Computed values

ligand-exchange equilibrium [Pt(NH3)(OH)4(H2O)] + NH3 ⇌ [Pt(NH3)2(OH)4] + H2O in water / ωB97M-V/SMD//B3LYP-D4 with 12 explicit outer waters (remark: not checked against measurements, and ωB97M-V/SMD's mean absolute error on binding constants is 2.5 log units) / log10 of the equilibrium constant at 25 °C: 10.2 / standard Gibbs energy of reaction at 25 °C: -58.2 kJ/mol
reaction Mo(PhMe)2* → Mo(PhMe)* + PhMe* on Mo(110) precovered with 9.1 H per nm², 1.75 nm² cell / r2SCAN+rVV10//rev-vdW-DF2 (remark: the same calculation in rev-vdW-DF2 missed its lab check on clean surfaces' barriers; the path may rise further; any barrier to entering the layer is left out; only an estimate, as no saddle converged) / energy of the transition state relative to the gas-phase reactant: -1.25 eV
Ge(111), with one H on each top Ge atom, etch step (*Ge)Ge(OH)3 + HF(g) → *GeH + GeF(OH)3(g) (HF breaking the last Ge-Ge back bond), 1.25 nm² cell / transition-state theory on r2SCAN+rVV10 (remark: this method missed its lab check on barriers) / log10 of the rate of crossing the barrier in s⁻¹ (from the gas at 1 Torr, per free site, 25 °C): -18.9 / log10 of the rate of crossing the barrier in s⁻¹ (from the gas at 1 Torr, per free site, 250 °C): -10.0 / log10 of the rate of crossing the barrier in s⁻¹ (from the gas at 1 Torr, per free site, 600 °C): -5.2 / log10 of the rate constant of crossing the barrier in s⁻¹ (from the adsorbed state, 25 °C): -18.1 / log10 of the rate constant of crossing the barrier in s⁻¹ (from the adsorbed state, 250 °C): -5.0 / log10 of the rate constant of crossing the barrier in s⁻¹ (from the adsorbed state, 600 °C): 2.0
Ni3Al (trinickel aluminide) (Pm-3m), vacancies created by randomly removing Al atoms, 2.9 per 100 lattice sites, or 12% of the Al sites, begun with parallel moments, atoms at rest, averaged over directions / LDA + Kubo-Greenwood on PBEsol geometries (remark: the extrapolation to zero broadening is over 20% unsure; may be somewhat high, as the method gives the perfect crystal a resistivity too; spin-orbit coupling, which is left out, would probably raise it; any ferromagnetism of this host is weak, and may not be real) / residual resistivity of one spin channel alone (spin parallel to the starting moments): 43 μΩ cm / residual resistivity of one spin channel alone (spin antiparallel to the starting moments): 37 μΩ cm
amorphous Ga-Zn-O with Ga:Zn = 2:1, O atom (neighbours Ga at 1.86 Å (which has 4 O), Zn at 2.01 Å (4 O), Zn at 2.06 Å (4 O), Zn at 2.15 Å (4 O); 2.42 Å from the defect) at an O vacancy (charge +2; the missing O was bonded to 2 Ga and 1 Zn; nearest metals Zn at 1.9 Å, Ga at 2.5 Å, Ga at 2.8 Å, Ga at 2.8 Å and Ga at 3.2 Å), 1 eV broadening, energy scale calibrated to ZnO's measured peak / LAK with a full core hole on r2SCAN geometries (remark: such values missed their lab check; a learned potential made the glass) / onset of the O K-edge absorption (where the cross-section reaches 0.25 Mb): 532.43 eV / centroid of the O K-edge absorption (over 528 to 548 eV): 538.33 eV / peak energy of the O K-edge absorption (1st of 3 peaks): 533.8 eV / peak energy of the O K-edge absorption (2nd of 3 peaks): 536.6 eV / peak energy of the O K-edge absorption (3rd of 3 peaks): 540.8 eV
pristine β-Ga2O3(010), surface Ga atom (bonded to 3 O, and to C of the adsorbate; 0.1 Å above the adsorbate-free surface's top heavy atom) beside reacted ZnEt2 (split into C2H5Zn (on Ga and O) and C2H5 (on Ga)), coverage 0.73 per nm² / PBEsol ΔSCF on r2SCAN+rVV10 geometries (remark: its lab check passed, but had no case like this; the surface is metastable, as it has a lower form; its calibration, in a metal, may not carry over; other products may be lower) / core-level Ga 2p3/2 binding energy (from the vacuum level of the adsorbate-free surface, calibrated to one measured line): 1122.52 eV
monoclinic hafnium dioxide (P2_1/c), titanium dopant on a hafnium site complexed with a zirconium dopant on a hafnium site, charge -1, spin 1/2, about C1 symmetry, nucleus: Hf with 7 O at 2.07 to 2.26 Å, 3.41 Å from the atom with the most spin / DD-PBE0 on HSE06 geometries / net spin on the atom (in its Voronoi cell): 0.002 electrons
the aqueous conversion of [Sn(C3H2O4)2(H2O)2] (octahedral, singlet, ligand bound by 4 carboxyl O) to [Sn(C3H2O4)(C3H3O4)(OH)(H2O)] (octahedral, singlet, ligand bound by 4 carboxyl O, protonated at carboxyl O), balanced by liquid water; ligand, in any protonation state: malonate / PBE0-D3(BJ)/SMD//B3LYP-D4 with no outer waters (remark: not checked against measurements) / standard Gibbs energy change at 25 °C: 5.8 kJ/mol
bare Ni(111), ordered monolayer of the alkyne C20H38 (R-C≡CH → RCC* + ½ H2, R = octadecyl), 3.85 molecules per nm², 1 per cell / rev-vdW-DF2 / number of gauche bonds in the tails: 0 per cell / mean number of bonds to the surface: 5 per molecule / mean bond length from the molecule's C to the surface's Ni: 1.93 Å
bare Si(100) in the p(2×2) buckled-dimer reconstruction, Ti atom (in C6H18N3Ti; bonded to 3 N, and to Si of the surface) of the adsorbed product of the step Ti(NMe2)4 → Ti(NMe2)3* + NMe2*, coverage 0.85 per nm² / PBEsol ΔSCF on r2SCAN+rVV10 geometries (remark: not checked against measurements; the product may have lower forms; less sure, as electrons probably drifted into a level that the hole pulls down; less sure for a transition metal in a compound) / core-level Ti 2p3/2 binding-energy shift (relative to Ti bonded to 4 N in gaseous Ti(NMe2)4): 0.10 eV
amorphous In-Ga-O with In:Ga = 1:5, Ga atom (bonded to 4 O at 1.81 to 1.86 Å) (the higher in coupling of 2 such), defect-free, quenched sample 8 / r2SCAN with semicore states (remark: such values missed their lab check; a learned potential made the glass) / quadrupole coupling C_Q of ⁷¹Ga: 24.2 MHz
TaN (tantalum mononitride) (P-6m2), zinc dopant on a tantalum site, rich limits set by the pure elements or spontaneous vacancies, ignoring other compounds / r2SCAN (remark: not checked against measurements) / solution energy (Ta-rich, Zn from bulk Zn): 4.25 eV / solution energy (N-rich, Zn from bulk Zn): 1.59 eV
Ta2N (tantalum heminitride) (P-31m), phosphorus diffusing interstitially, at rest P takes a site of N and pushes that atom out, in the fastest direction, within the (001) plane, under 1 bar of P2, as if the solution stayed dilute and no compound formed / PBEsol + harmonic transition-state theory on rescaled r2SCAN geometries and vibrations (remark: not checked against measurements; the lowest interstitial has a host atom off its site, which may take a high barrier to reach; in the undisturbed crystal it would dissolve less, bind to vacancies more strongly and perhaps move faster; one saddle of the network is mostly a move of host atoms, with an assumed prefactor; reaching this path from the most stable site may cost more) / log10 of the permeability in atoms/(m s) (100 °C): -34.1 / log10 of the permeability in atoms/(m s) (400 °C): -11.3 / log10 of the permeability in atoms/(m s) (800 °C): -0.6
AlAs (aluminium arsenide), beryllium dopant on an aluminum site complexed with a silicon dopant on an aluminum site, charge 0, atom: Be with 4 As at 2.29 to 2.35 Å, part of the defect / r2SCAN ΔSCF (remark: such values missed their lab check, which had only other elements; one k-point can split like atoms by about 0.3 eV; functionals differ on Be's initial-state shifts; less sure, as charge may have moved towards the hole) / final-state (screening) part of the Be 1s shift (relative to Be on Al's site at charge -1): 0.01 eV
GaN (gallium(III) nitride), magnesium dopant on a gallium site complexed with a zinc dopant on a gallium site, charge 0, spin 1, about Cs symmetry, nucleus: Ga with 4 N at 1.93 to 1.95 Å, 3.76 Å from the atom with the most spin, mean of 2 alike / PBEsol on HSE06 geometries (remark: probably depends on the cell's size; not a gapped ground state in this method) / quadrupole coupling eQVzz/h of ⁶⁹Ga: -5.84 MHz / net spin on the atom (in its Voronoi cell): 0.000 electrons
Ni substituting for Sc at the Σ3 (112)[1-10] symmetric tilt grain boundary in L1_2 Al3Sc, one solute atom per 1.64 nm² / PBEsol (remark: not checked against measurements; the cut leaves faces that lie above the crystal's plain ones) / Rice-Wang change in the work of separation per solute atom (negative if embrittling) (solute left where the cleavage finds it): -0.39 eV
S at an O vacancy near the interface of a HfO2/SiO2 stack on Si(001), 0.1 Å into the amorphous SiO2 from interface 1, the upper (001) face of Si against SiO2 / HSE06 (remark: one site in one model; a metastable level; the defect moves or rebonds away from this site; includes a wider rearrangement of the stack; this method missed its lab check) / transition level above valence band of Si (+2/+1): 0.33 eV
the gas-phase oxidative addition Ir(acac)(CO)2 + GeH4 → IrH(GeH3)(acac)(CO)2, acac: acetylacetonate / ωB97X-D3(BJ) / Ge-H distance (broken bond, in the product): 2.79 Å / Ge-H Mayer bond order (broken bond, in the product): 0.05 / Ir-Ge distance (new bond in the product): 2.46 Å / Ir-Ge Mayer bond order (new bond in the product): 0.79 / Ir-H distance (new bond in the product): 1.58 Å / Ir-H Mayer bond order (new bond in the product): 0.86
an α-In2Se3-type monolayer of Al2O3, relaxed from a polar start, fourfold metal below and sixfold above / PBEsol (remark: not checked against measurements; another form is lower than the polar one) / valence band maximum relative to the vacuum above: -8.702 eV / conduction band minimum relative to the vacuum above: -6.254 eV
wet-etch step in which HCl in water breaks the Ga-N bond of the GaN cluster model Ga(OH)F(H2O)-NHGa(OH)2(H2O), 3 further explicit waters, etchant at 1 mol/L, its parts already together, a path on which the metal first binds the new group / ωB97M-V/SMD//B3LYP-D4 (remark: this method missed its lab check; the change with temperature is unreliable; the metal has fewer neighbors than in many solids, so may react far more easily than its film; the metal may hold too few waters; ωB97M-V's barriers on metals are below measured ones; forms with a further bridge, which can be much lower, were left out) / Gibbs energy barrier at 80 °C (largest rise from the reactants or any minimum reached first): 55.3 kJ/mol / log10 of the Eyring rate per bond in s⁻¹ (80 °C, 1 mol/L of preassociated etchant): 4.7
Si dangling bond back-bonded to one Ge, one O and one Si near the interface of HfO2/SiO2 on Si0.75Ge0.25(001) pseudomorphically strained to Si, 0.6 Å into the Si0.75Ge0.25 from interface 1, the upper (001) face of Si0.75Ge0.25 against SiO2, total charge 0, reaction: Si• + H2O → Si-OH + H / r2SCAN + transition-state theory with a kT/h prefactor (remark: one path at one site in one model; the released atom ends up bonded, not free; an end point may not be fully relaxed; the products have a lower arrangement; not checked against measurements) / log10 of the zero-point-corrected reverse rate per second (at 125 °C): 5.8 / log10 of the zero-point-corrected reverse rate per second (at 400 °C): 8.9
GaAs (gallium(III) arsenide), arsenic-on-gallium antisite defect complexed with a gallium-on-arsenic antisite defect, charge +1, spin 1/2, about Cs symmetry, nucleus: As with 4 Ga at 2.45 to 2.46 Å, 8.0 Å from the atom with the most spin, mean of 2 alike / HSE06 (remark: probably depends on the cell's size; sensitive to the k-mesh; the isotropic part lacks core polarization; in a test radical the isotropic part was over 25% off the all-electron value) / isotropic ⁷⁵As hyperfine coupling a: 8.47 MHz / axial ⁷⁵As hyperfine coupling b (A∥ = a + 2b): 8.94 MHz
Ir (Fm-3m), randomly placed I atoms on Ir sites, 2.9 per 100 lattice sites / PBEsol / root-mean-square displacement of the atoms from their lattice sites: 0.05 Å / largest principal strain against the perfect crystal at equal volume (in any cell, uncertain by up to 2 points): 0.1 %
the gas-phase ligand exchange HfH(CH3O)3 + BH3 → HfH2(CH3O)2 + BH2OCH3 / ωB97X-D3(BJ) / reaction entropy at 298 K and 1 bar: 25.0 J/(mol K) / zero-point contribution to the reaction enthalpy: 5.2 kJ/mol
NO adlayer on the Al/Ru-terminated RuAl(110) surface, 1.01 nm² cell / rev-vdW-DF2 (remark: not checked against measurements; at best metastable in rev-vdW-DF2) / mean adsorption energy per adsorbate (negative if bound) (9.9 per nm²): -2.48 eV / mean adsorption energy per adsorbate (negative if bound) (15.8 per nm²): -1.71 eV
Al(acac)Cl2 adsorbed on Al/Cu-terminated θ-CuAl2(101), acac: acetylacetonate / optB88-vdW//rev-vdW-DF2 (remark: the same calculation in rev-vdW-DF2 missed its lab check on binding energies; some starts fell apart, so it may be short-lived) / harmonic free energy of adsorption at 10 Pa (200 °C): 0.25 eV / harmonic free energy of adsorption at 10 Pa (300 °C): 0.56 eV / harmonic free energy of adsorption at 10 Pa (400 °C): 0.87 eV
elementary step Si3H8(ads) + Br(ads) → SiH3SiH2SiH2(ads) + HBr(ads) on Si-terminated Mo3Si(110) at a precoverage of 7.4 Br nm⁻², 1.35 nm² cell / r2SCAN+rVV10//rev-vdW-DF2 (remark: the same calculation in rev-vdW-DF2 missed its lab check on clean surfaces' barriers; the barrier may be too high, as the path starts above the reactants' lowest state; the layer rearranges into a higher form than its reference, and a lower one may exist) / reverse activation barrier from the separately adsorbed products: 1.97 eV
Pbcn-phase HfO2 with Ti substituting 12.5% of the cations, clamped to the polar phase's (001) plane at -2% biaxial strain, in its own lowest orientation, one quasi-random Hf28Ti4O64 cell / r2SCAN+rVV10 / effective coordination number of Ti: 5.6 / mean bond length of Ti: 1.962 Å / effective coordination number of Hf: 5.8 / mean bond length of Hf: 2.074 Å / effective coordination number of O: 2.9 / mean bond length of O: 2.057 Å
gaseous MoCl2(NCMe), name: (acetonitrile)dichloromolybdenum / r2SCAN-D4//ωB97X-D3(BJ) (remark: not checked against measurements; a ground state's spin is unsure; the ion may have a lower form) / adiabatic electron affinity: 1.61 eV
atomic H adsorbate on the Al termination of Al3Ti(110) after preadsorption of Ti to an areal density of 17.9 atoms/nm², 1.4 nm² cell / optB88-vdW//rev-vdW-DF2 (remark: the same calculation in rev-vdW-DF2 missed its lab check on clean surfaces; the surface itself rearranges; the program warned about an electronic state) / formation energy (against H2(g)): -1.22 eV / change in adsorption energy from the clean surface (positive if weaker): -1.08 eV
wurtzite AlN (P63mc), Ge on Al's site next to O on N's site, charge +1, spin 1/2, about Cs symmetry, nucleus: Al with 4 N at 1.87 to 1.90 Å, 6.31 Å from the atom with the most spin, mean of 2 alike / PBEsol on HSE06 geometries (remark: this charge is never the stable one; rough, as it's sensitive to the k-mesh; the isotropic part lacks core polarization) / isotropic ²⁷Al hyperfine coupling a: 8.88 MHz / axial ²⁷Al hyperfine coupling b (A∥ = a + 2b): -0.16 MHz
(101)-oriented alpha-cristobalite SiO2 with a silanol number of 4.9 OH/nm2 (all single silanols), reaction Y-O-H* + Zr(NMe2)4 → Y-O-Zr(NMe2)3* + HNMe2 (next cycle's ligand exchange; following O-H* + YCp3 → O-Y(C5H5)2* + CpH and then O-Y(C5H5)2* + H2O → O-Y(C5H5)(OH)* + CpH and then O-Y(C5H5)(OH)* + H2O → O-Y(OH)2* + CpH; the grafted Y is bonded to three O and one OH of the surface), 1.63 nm² cell / transition-state theory on rev-vdW-DF2//r2SCAN+rVV10 (remark: r2SCAN+rVV10 missed its lab check on barriers; a barrierless path may exist; a lower path may exist; a surface group had already gained or lost an atom, unlike in the equation; the starting fragment isn't quite the equation's) / log10 of the rate constant of crossing the barrier in s⁻¹ (from the adsorbed state, 100 °C): 8.4 / log10 of the rate constant of crossing the barrier in s⁻¹ (from the adsorbed state, 200 °C): 9.4 / log10 of the rate constant of crossing the barrier in s⁻¹ (from the adsorbed state, 300 °C): 10.0 / log10 of the rate constant of crossing the barrier in s⁻¹ (from the adsorbed state, 400 °C): 10.4